| Crystal | Method | Remark | Transition level above valence band (0/-1) [eV] | Transition level below conduction band (0/-1) [eV] | Transition level relative to the vacuum level (0/-1) [eV] |
|---|---|---|---|---|---|
| Pb_Sn in free-standing monolayer 1T-SnSe2 | dielectric-dependent range-separated hybrid r2SCAN | such values missed their lab check | 1.72 | 0.64 | -5.33 |